Computed values

At the HSE level, a defect pair of a C-for-O substitution and Cu in an interstitial position in sapphire (aluminum(III) oxide) (charge +1, spin 1, about C1 symmetry, nucleus: Al with 5 O at 1.84 to 2.10 Å and 1 C at 1.97 Å, 1.97 Å from the atom with the most spin) (remark: the isotropic part lacks core polarization) shows an isotropic ²⁷Al hyperfine coupling a of 14.7 MHz and an axial ²⁷Al hyperfine coupling b (A∥ = a + 2b) of 3.45 MHz.
At the HSE level, a defect pair of a Ge-for-Al substitution and an O-for-N substitution in wurtzite aluminium nitride (P63mc) (charge +1, spin 1/2, about Cs symmetry, nucleus: Al with 4 N at 1.87 to 1.90 Å, 6.31 Å from the atom with the most spin, mean of 2 alike) (remark: this charge is never the stable one; rough, as it's sensitive to the k-mesh; the isotropic part lacks core polarization) shows an isotropic ²⁷Al hyperfine coupling a of 6.13 MHz and an axial ²⁷Al hyperfine coupling b (A∥ = a + 2b) of -0.14 MHz.